DFT results

DFT-r2SCAN run on AgBiOSe (P4/nmm, no. 129) finished: K0 = 81 GPa